First-principles data

When LaRbGe2Cl8 (P-1) is calculated with r2SCAN+rVV10, the hole effective mass mh* at 9° to the [1−10] axis is 1.9 m₀, the mh at 6° to [001] is 4.6 m₀ and the hole effective mass mh* at 15° to the [110] axis is 9.6 m₀. When GdScV2O8 (I-4m2) is calculated with DFT-r2SCAN, the valence-band hole effective mass within the ab plane is 4.0 m₀ and the hole effective mass along the c axis is 7.4 m₀. When Li2NaSb3S6 (C2/m) is calculated with DFT-r2SCAN, the m*h,b is 0.94 m₀, the hole effective mass at 6 degrees from the direction perpendicular to the bc plane is 1.6 m₀ and the mh at 6° to [001] is 4.3 m₀. When Cu2CeRb2Se4 (C2/m) is calculated with r2SCAN+rVV10, the m*h,b is 0.47 m₀ and the hole effective mass along a is 12 m₀.